| crystal | symmetry | system | functional | remark | result | measured |
|---|---|---|---|---|---|---|
| MgZn$_4$STe$_4$ | No. 82 | - | hybrid DFT (HSE06) | - | calculated smallest direct gap 2.385 eV | - |
| Pb$_2$Sn$_2$Se$_2$STe | No. 8 | biaxially strained by +1% in the (001) plane | TASK | - | calculated smallest direct gap 0.931 eV | - |
| ordered GaP$_{0.8}$Sb$_{0.2}$ | No. 44 | +1% (100) biaxial strain, out-of-plane dimension fixed | hybrid DFT (HSE06) | - | calculated smallest direct gap 1.308 eV; energy relative to the unstrained cell 2.636 meV/atom; mean in-plane stress, positive in tension 1.887 GPa | - |
| Si$_6$CSn$_2$Ge$_3$ | No. 5 | - | hybrid DFT (HSE06) | - | calculated smallest direct gap 0.492 eV | - |
| ordered PbS$_{0.8}$Se$_{0.2}$ | No. 12 | - | r2SCAN+rVV10 | - | calculated smallest direct gap 0.657 eV | - |
| Sr$_3$V$_2$O$_8$ | No. 166 | +3% (10-10) biaxial strain, out-of-plane dimension fixed | DFT (PBEsol) | - | calculated smallest direct gap 3.746 eV | unstrained Sr3V2O8 (rhombohedral, R-3m): optical gap = 3.85 eV (fundamental absorption boundary, optical absorption) |
| InAl3As2Sb2 | R3m | +1.5% biaxial strain in the (0001) plane | mTASK | - | calculated smallest direct gap 1.507 eV | - |
| InSbTe3 | Cmc21 | - | rVV10 | doubtful: the gap is so narrow that the bands may be crossed or inverted | calculated smallest direct gap 0.478 eV | - |